Relaxed structures from a DFT study of a vacancy of O at the 180° domain wall on (010) in polar orthorhombic (Pca21) HfO2

They can include metastable forms and reference structures, such as a clean host or a free molecule. Learned potentials proposed many of the starting structures, and made any amorphous part.

The defect with the wall at one place (Hf72O143, charge +1, net moment 1 μB), relaxed in r2SCAN+rVV10:
215
Lattice="5.0433 5.2312 0 -5.0433 5.2312 0 -0.0006 0.0002 45.3435" pbc="T T T"
O -1.306 1.55 0.003
O 1.22 3.772 0.003
O -1.3 4.082 0.012
O 3.743 4.082 0.012
O -3.829 6.305 0.007
O 1.214 6.305 0.007
O -1.306 6.781 0.003
O 1.22 9.004 0.003
Hf 0.032 2.532 1.215
Hf -2.487 5.329 1.216
Hf 2.557 5.329 1.216
Hf 0.032 7.763 1.215
O 1.76 1.902 2.24
O -0.763 5.965 2.241
O 4.28 5.965 2.241
O 1.76 7.133 2.24
O -0.825 3.38 2.84
O -3.348 4.486 2.84
O 1.695 4.486 2.84
O -0.826 8.612 2.84
Hf -2.56 2.778 3.881
Hf 2.483 2.778 3.881
Hf -0.039 5.089 3.882
Hf -0.039 10.321 3.882
O -1.289 1.422 4.877
O -3.811 6.447 4.877
O 1.232 6.447 4.877
O -1.289 6.653 4.877
O 1.243 3.839 5.254
O -1.279 4.03 5.254
O 3.764 4.03 5.254
O 1.243 9.07 5.254
Hf -0.023 2.464 6.223
Hf -2.544 5.407 6.223
Hf 2.499 5.407 6.222
Hf -0.023 7.695 6.223
O 1.801 1.935 7.221
O -0.722 5.937 7.222
O 4.322 5.937 7.221
O 1.801 7.166 7.221
O -0.715 3.318 7.938
O -3.237 4.555 7.938
O 1.806 4.556 7.938
O -0.715 8.549 7.938
Hf -2.543 2.799 8.901
Hf 2.501 2.799 8.901
Hf -0.02 5.076 8.902
Hf -0.021 10.306 8.901
O -1.287 1.402 9.886
O -3.808 6.473 9.887
O 1.234 6.472 9.888
O -1.287 6.636 9.889
O 1.251 3.854 10.293
O -1.272 4.022 10.292
O 3.772 4.021 10.294
O 1.25 9.087 10.293
Hf -0.019 2.46 11.228
Hf -2.541 5.417 11.229
Hf 2.503 5.415 11.232
Hf -0.019 7.695 11.233
O 1.806 1.936 12.244
O -0.714 5.943 12.241
O 4.334 5.938 12.238
O 1.814 7.171 12.235
O -0.695 3.318 12.956
O -3.216 4.568 12.962
O 1.829 4.563 12.964
O -0.687 8.547 12.968
Hf -2.524 2.811 13.904
Hf 2.519 2.8 13.916
Hf -0.006 5.072 13.909
Hf 0 10.314 13.915
O -1.273 1.413 14.896
O -3.787 6.469 14.938
O 1.244 6.478 14.9
O -1.278 6.636 14.919
O 1.268 3.84 15.312
O -1.255 4.036 15.304
O 3.792 4.028 15.311
O 1.276 9.09 15.319
Hf -0.023 2.462 16.248
Hf 2.514 5.425 16.234
Hf 0.011 7.691 16.224
Hf -2.523 5.405 16.268
O 4.307 5.948 17.263
O -0.732 5.989 17.293
O 1.808 7.177 17.267
O 1.723 1.877 17.365
O -0.736 3.349 17.932
O 1.814 4.567 17.933
O -3.189 4.576 18.024
O -0.654 8.594 17.952
Hf -2.493 2.773 18.949
Hf 2.61 2.855 18.869
Hf -0.004 5.051 18.929
Hf 0.023 10.312 18.921
O -1.117 1.436 19.925
O 1.266 6.392 19.957
O -1.389 6.641 19.961
O 1.265 3.663 20.224
O -1.238 4.038 20.317
O 3.796 4.077 20.285
O 1.264 9.034 20.318
Hf 2.5 5.351 21.341
Hf -0.058 7.683 21.308
Hf -0.04 2.506 21.387
Hf -2.536 5.289 21.378
O 1.689 1.803 22.275
O -0.835 5.983 22.368
O 4.162 6.01 22.399
O 1.665 7.064 22.359
O -0.869 3.357 22.948
O 1.639 4.421 22.864
O -0.845 8.582 22.899
O -3.353 4.464 22.975
Hf -2.561 2.661 24.02
Hf 2.505 2.668 23.972
Hf -0.025 5.126 24.012
Hf -0.026 10.345 24.006
O -3.807 6.346 25.126
O 1.237 6.336 25.141
O -1.288 6.693 25.14
O -1.296 1.45 25.19
O 1.142 3.649 25.161
O 3.642 4.135 25.162
O -1.389 4.151 25.193
O 1.125 8.872 25.203
Hf -0.177 2.703 26.438
Hf -2.711 5.119 26.44
Hf 2.356 5.123 26.434
Hf -0.198 7.915 26.45
O -1.885 3.347 27.439
O 3.148 3.347 27.428
O 0.635 4.488 27.416
O 0.62 9.714 27.427
O 0.76 1.815 27.982
O -1.757 6.015 27.972
O 3.269 6.002 27.999
O 0.757 7.052 27.991
Hf -0.074 0.142 29.097
Hf -0.068 5.371 29.089
Hf -2.594 7.683 29.097
Hf 2.452 7.683 29.098
O 1.163 3.802 30.048
O -1.357 4.027 30.053
O 3.684 4.023 30.052
O 1.163 9.033 30.052
O -1.334 1.395 30.428
O -3.856 6.434 30.421
O 1.185 6.43 30.424
O -1.335 6.624 30.418
Hf -0.085 2.774 31.44
Hf -2.607 5.056 31.44
Hf 2.437 5.057 31.441
Hf -0.086 8.002 31.439
O -1.907 3.296 32.397
O 3.135 3.294 32.395
O 0.615 4.534 32.397
O 0.613 9.765 32.396
O 0.638 1.909 33.108
O -1.883 5.921 33.107
O 3.158 5.92 33.109
O 0.638 7.141 33.108
Hf -0.063 0.16 34.117
Hf -0.063 5.392 34.118
Hf -2.585 7.671 34.118
Hf 2.458 7.671 34.118
O 1.19 3.832 35.063
O -1.332 4.002 35.063
O 3.712 4.001 35.062
O 1.19 9.063 35.063
O -1.319 1.384 35.466
O -3.841 6.449 35.465
O 1.202 6.45 35.466
O -1.319 6.615 35.465
Hf -0.062 2.779 36.448
Hf -2.584 5.056 36.449
Hf 2.46 5.056 36.449
Hf -0.062 8.01 36.448
O -1.887 3.3 37.418
O 3.156 3.3 37.418
O 0.634 4.536 37.418
O 0.634 9.767 37.418
O 0.638 1.918 38.133
O -1.884 5.919 38.133
O 3.159 5.919 38.133
O 0.637 7.149 38.133
Hf -0.062 0.16 39.127
Hf -0.062 5.391 39.127
Hf -2.584 7.678 39.127
Hf 2.46 7.678 39.127
O 1.197 3.824 40.101
O -1.325 4.015 40.101
O 3.718 4.016 40.101
O 1.197 9.056 40.101
O -1.319 1.408 40.478
O -3.841 6.432 40.478
O 1.202 6.432 40.478
O -1.319 6.639 40.478
Hf -0.046 2.765 41.468
Hf -2.567 5.077 41.469
Hf 2.476 5.077 41.469
Hf -0.046 7.996 41.468
O -1.776 3.371 42.518
O -4.298 4.471 42.518
O 0.745 4.471 42.518
O -1.776 8.603 42.518
O 0.675 1.888 43.112
O -1.848 5.954 43.114
O 3.196 5.954 43.114
O 0.675 7.12 43.112
Hf 2.398 2.526 44.132
Hf -0.12 5.323 44.134
Hf 4.923 5.323 44.134
Hf 2.398 7.757 44.132

The defect with the wall at one place (Hf72O143, charge +1, net moment 1 μB), relaxed in r2SCAN+rVV10:
215
Lattice="5.0433 5.2312 0 -5.0433 5.2312 0 -0.0006 0.0002 45.3435" pbc="T T T"
O -1.313 1.55 0.003
O 1.215 3.773 0.005
O -1.305 4.082 0.012
O 3.738 4.082 0.012
O -3.836 6.305 0.007
O 1.207 6.305 0.007
O -1.313 6.781 0.003
O 1.215 9.004 0.005
Hf 0.025 2.532 1.214
Hf -2.494 5.33 1.215
Hf 2.55 5.33 1.215
Hf 0.025 7.763 1.214
O 1.754 1.902 2.239
O -0.769 5.965 2.241
O 4.274 5.966 2.241
O 1.754 7.134 2.239
O -0.83 3.38 2.84
O -3.353 4.488 2.84
O 1.691 4.488 2.84
O -0.83 8.611 2.84
Hf -2.566 2.778 3.88
Hf 2.477 2.778 3.88
Hf -0.044 5.09 3.881
Hf -0.044 10.321 3.881
O -1.295 1.422 4.876
O -3.816 6.448 4.876
O 1.227 6.448 4.877
O -1.294 6.653 4.877
O 1.238 3.84 5.255
O -1.284 4.031 5.255
O 3.759 4.031 5.255
O 1.238 9.071 5.254
Hf -0.028 2.464 6.222
Hf -2.549 5.408 6.221
Hf 2.494 5.408 6.221
Hf -0.028 7.695 6.222
O 1.796 1.936 7.221
O -0.726 5.938 7.222
O 4.318 5.938 7.221
O 1.796 7.167 7.221
O -0.718 3.318 7.938
O -3.241 4.557 7.938
O 1.803 4.557 7.938
O -0.718 8.55 7.938
Hf -2.546 2.8 8.9
Hf 2.497 2.8 8.9
Hf -0.024 5.077 8.901
Hf -0.025 10.307 8.9
O -1.291 1.403 9.886
O -3.812 6.474 9.886
O 1.231 6.474 9.888
O -1.291 6.637 9.888
O 1.248 3.856 10.294
O -1.275 4.023 10.292
O 3.769 4.022 10.294
O 1.247 9.088 10.293
Hf -0.022 2.461 11.227
Hf -2.544 5.418 11.228
Hf 2.5 5.416 11.231
Hf -0.022 7.696 11.232
O 1.805 1.938 12.243
O -0.715 5.943 12.241
O 4.333 5.939 12.237
O 1.812 7.173 12.234
O -0.696 3.318 12.957
O -3.217 4.569 12.963
O 1.828 4.565 12.965
O -0.689 8.548 12.968
Hf -2.526 2.812 13.904
Hf 2.516 2.803 13.915
Hf -0.008 5.073 13.908
Hf -0.002 10.315 13.915
O -1.275 1.412 14.894
O -3.789 6.473 14.934
O 1.242 6.481 14.898
O -1.28 6.636 14.917
O 1.267 3.845 15.315
O -1.257 4.034 15.305
O 3.79 4.026 15.312
O 1.274 9.094 15.319
Hf -0.023 2.461 16.247
Hf 2.514 5.427 16.233
Hf 0.01 7.69 16.222
Hf -2.523 5.409 16.264
O 4.321 5.941 17.253
O -0.718 5.979 17.28
O 1.82 7.185 17.258
O 1.736 1.887 17.356
O -0.73 3.345 17.94
O 1.821 4.575 17.943
O -3.191 4.581 18.024
O -0.658 8.586 17.96
Hf -2.5 2.784 18.948
Hf 2.596 2.86 18.88
Hf -0.011 5.051 18.933
Hf 0.015 10.301 18.918
O -1.131 1.419 19.901
O 1.264 6.421 19.93
O -1.379 6.623 19.933
O 1.261 3.707 20.242
O -1.243 4.011 20.327
O 3.796 4.047 20.3
O 1.263 9.077 20.33
Hf 2.521 5.383 21.319
Hf -0.031 7.668 21.293
Hf -0.025 2.477 21.365
Hf -2.513 5.322 21.36
O 1.788 1.872 22.206
O -0.712 5.916 22.282
O 4.29 5.933 22.302
O 1.794 7.141 22.275
O 1.736 4.476 22.923
O -0.781 3.314 22.991
O -3.271 4.512 23.017
O -0.76 8.537 22.953
Hf -2.583 2.747 24.016
Hf 2.476 2.748 23.974
Hf -0.05 5.056 24.012
Hf -0.052 10.281 24.005
O -3.815 6.424 24.934
O -1.296 6.62 24.945
O -1.294 1.39 24.963
O 1.23 6.41 24.953
O 1.203 3.794 25.301
O -1.323 4.008 25.335
O 3.708 3.998 25.307
O 1.189 9.028 25.342
Hf -0.06 2.452 26.347
Hf -2.592 5.362 26.345
Hf 2.464 5.357 26.351
Hf -0.071 7.672 26.353
O 1.683 1.85 27.355
O -0.846 5.955 27.36
O 4.206 5.954 27.358
O 1.676 7.075 27.363
O -0.806 3.316 27.969
O -3.327 4.486 27.968
O 1.706 4.478 27.957
O -0.814 8.557 27.96
Hf -2.535 2.687 29.016
Hf 2.506 2.686 29.017
Hf -0.013 5.122 29.015
Hf -0.009 10.355 29.017
O -1.305 1.452 30.186
O 1.154 3.667 30.205
O -1.37 4.15 30.204
O 3.673 4.148 30.2
O -3.825 6.363 30.177
O 1.218 6.361 30.177
O -1.304 6.685 30.182
O 1.153 8.896 30.205
Hf -0.169 2.694 31.448
Hf -2.687 5.129 31.446
Hf 2.358 5.129 31.445
Hf -0.169 7.924 31.447
O -1.88 3.341 32.446
O 3.164 3.34 32.445
O 0.641 4.488 32.444
O 0.64 9.72 32.443
O 0.751 1.829 33.015
O -1.771 6 33.014
O 3.271 6 33.015
O 0.751 7.061 33.016
Hf -0.065 0.143 34.104
Hf -0.064 5.374 34.104
Hf -2.587 7.687 34.106
Hf 2.456 7.687 34.106
O 1.175 3.806 35.074
O -1.347 4.026 35.074
O 3.696 4.026 35.073
O 1.174 9.037 35.073
O -1.333 1.398 35.444
O -3.855 6.433 35.444
O 1.189 6.433 35.444
O -1.333 6.63 35.444
Hf -0.078 2.772 36.449
Hf -2.599 5.062 36.45
Hf 2.444 5.061 36.45
Hf -0.078 8.003 36.449
O -1.891 3.305 37.423
O 3.152 3.305 37.423
O 0.63 4.53 37.423
O 0.63 9.761 37.423
O 0.641 1.911 38.125
O -1.881 5.926 38.125
O 3.162 5.926 38.125
O 0.641 7.142 38.125
Hf -0.068 0.158 39.125
Hf -0.068 5.389 39.125
Hf -2.59 7.68 39.126
Hf 2.453 7.68 39.126
O 1.189 3.822 40.102
O -1.332 4.018 40.103
O 3.711 4.018 40.103
O 1.189 9.053 40.102
O -1.327 1.41 40.476
O -3.848 6.43 40.476
O 1.195 6.43 40.476
O -1.327 6.641 40.476
Hf -0.053 2.764 41.467
Hf -2.575 5.078 41.469
Hf 2.469 5.078 41.469
Hf -0.053 7.996 41.467
O -1.781 3.373 42.519
O -4.304 4.47 42.519
O 0.74 4.47 42.519
O -1.781 8.604 42.519
O 0.67 1.888 43.111
O -1.853 5.955 43.113
O 3.19 5.955 43.113
O 0.67 7.119 43.111
Hf 2.391 2.526 44.132
Hf -0.127 5.323 44.133
Hf 4.916 5.323 44.133
Hf 2.391 7.757 44.132
